Calculated properties

Crystal	Space group	Case	Theory	Result
PrPdHg	P-62m	-	r2SCAN meta-GGA	imaginary part of the interband dielectric function at 3 eV 14; imaginary part of the interband dielectric function at 5 eV 5.7
C11H12F2N4O3	P21	-	r2SCAN+rVV10	N 2p orbital occupancy per atom 3.5; VBM-referenced center of mass of the occupied N 2p partial DOS -4.87 eV; F 2p orbital occupancy per atom 5.3; VBM-referenced center of mass of the occupied F 2p partial DOS -6.17 eV
CaGdAlO4	I4mm	-	r2SCAN meta-GGA	maximum spin moment within an atomic sphere 6.85 μ_B
monoclinic Ni3Ca2O8	C2/m, no. 12	-	r2SCAN+U	pressure coefficient of the band gap dE_g/dP 8.3 meV/GPa; calculated ∂Eg/∂(ln V) -1.21 eV; calculated volume deformation potential of the minimum direct band gap -1.23 eV; modulus of hydrostatic compression 146 GPa
tetragonal PtRhFe6	P4/mmm, no. 123	-	r2SCAN meta-GGA	Fe 3d PDOS at EF (states/eV/Fe atom) 0.44; Rh 4d PDOS at EF (states/eV/Rh atom) 0.22; Pt 5d PDOS at EF (states/eV/Pt atom) 0.39
orthorhombic Al3Ir2NiHfSc2	Amm2, no. 38	Ir-193 Mossbauer data	r2SCAN meta-GGA	iridium isomer shift referenced to metallic iridium 2.01 mm/s
CaCrNpO6	C2/c	-	HSE06 hybrid DFT	calculated band gap 2.4 eV
monoclinic PuScRb2Se4	P2/m, no. 10	-	HSE06 hybrid DFT	calculated direct gap Eg^dir 1.74 eV